First-principles data

DFT (PBE) predicts that MgCd3O4 in Cm has a density of 5.607 g/cm³, a mean distance to the nearest neighbour of 2.109 Å, a lattice constant a of 12.98 Å, a lattice constant b of 3.553 Å, a lattice constant c of 6.197 Å and a β of the conventional cell of 118.2 °. Experiment gives Ag2Se (P212121) a density of 8.216 g/cm³ (288 K). DFT (PBEsol) gives silver selenide in I4/mmm, no. 139 a density of 7.845 g/cm³, a mean distance to the nearest neighbour of 2.726 Å, a lattice constant a of 4.479 Å, a lattice constant c of 6.220 Å and a mean distance from the Se site to its 8 nearest neighbours of 2.726 Å.